Calculated properties

At the r2SCAN meta-GGA level, Zr3Tl2OF12 in R-3m, #166 shows a Vzz at the Zr nucleus of -6.62 ×10²¹ V/m², a ηQ(Zr) of 0.58, an absolute value of the nuclear quadrupole coupling constant of zirconium of 28.2 MHz, a highest nuclear quadrupole resonance frequency of zirconium of 7.98 MHz, a Vzz at the O nucleus of -0.054 ×10²¹ V/m² and a ηQ(O) of 0.00. At the r2SCAN meta-GGA level, KReF6 in R-3m shows a fully spin-polarised energy range at the top of the valence band of 3.50 eV and a width of the fully spin-polarized energy window above the CBM of 0.82 eV. At the r2SCAN meta-GGA level, GaAu3Ca2 in Pmm2, #25 shows a bandwidth of hyperbolic dispersion of 0.61 eV and an avg. Im ε_inter for λ from 800 to 2500 nm of 34. According to r2SCAN meta-GGA, Zn6Cu6Mg in Immm, #71 has a ΔHf of -0.10 eV/atom. At the r2SCAN meta-GGA level, GaAu5 in Cmmm, #65 shows an interband contribution to ε2 at 3 eV of 9.0 and an interband contribution to ε2 at 5 eV of 5.2. At the r²SCAN+U level, Mn2MgSr3O7 in Pmm2, #25 shows a density of electronic states at εF of 0.053 per eV per atom. At the r²SCAN+rVV10 level, MgAgK2Br5 in Cmc21, #36 shows an E_above_hull of 31 meV/atom, a cohesive energy of 3.11 eV/atom and a calculated density of 3.88 g cm⁻³. According to r²SCAN+rVV10 shifted to the HSE06 gap, RbHg5Br11 in C2/m has a n(0) of 2.04, an electronic contribution to the dielectric constant of 4.17, an index of refraction at 589 nm of 2.12, a birefringence Δn at long wavelengths of 0.337, a Δn(589 nm) of 0.378 and an Abbe value of 18. At the r2SCAN meta-GGA level, Ga4Cu6La in P-6m2, #187 shows a shortest Cu–Ga bond length of 2.45 Å and a shortest La–Ga bond length of 3.14 Å. At the r2SCAN meta-GGA level, CaRhSi in P21/c shows a Drude plasma energy ħΩ_p of 2.52 eV, a square root of the mean-square Fermi velocity of 3.91 ×10⁵ m/s, a ρ0λ product of 32.4 ×10⁻¹⁶ Ω m², a lowest free-carrier plasma energy of 1.77 eV, a maximum plasma frequency of 2.91 eV and an electrical resistivity times electron mean free path (ρ·λ) for transport along the best axis of 25.1 ×10⁻¹⁶ Ω m². At the r2SCAN meta-GGA level, Am2KCs2Si4O14 in Cmmm, #65 shows a density of electronic states at εF of 0.034 per eV per atom. According to r2SCAN meta-GGA, PbAg2SiS4 in I222, #23 has a cell volume per atom of 21.9 Å³ per atom. According to r²SCAN+rVV10, WOBr4 in I4, #79 has an electron eff. mass (ab plane) of 0.92 m₀ and an effective electron mass in the c direction of 5.7 m₀. At the r²SCAN shifted to the HSE06 gap level, Hf3ZrO8 in P-1 shows a n(0) of 2.08, an electronic contribution to the dielectric constant of 4.32, an index of refraction at 589 nm of 2.11, a birefringence Δn at long wavelengths of 0.072, a Δn(589 nm) of 0.078 and an Abbe value of 46. According to r2SCAN meta-GGA, Ag3Ti4 in I4/mmm, #139 has a ħω_p (intraband, unscreened) of 3.99 eV, an energy of the lowest plasmon mode of 11.07 eV, a plasmonic figure of merit −ε′/ε″ at 633 nm of 0.10, a solar absorptivity of the opaque material of 39 %, a T_vis of a 10 nm film of 16 % and a bandwidth of hyperbolic dispersion of 0.00 eV. At the r2SCAN meta-GGA level, Ir4MgSc3 in R-3m, #166 shows a density of electronic states at εF of 0.36 per eV per atom.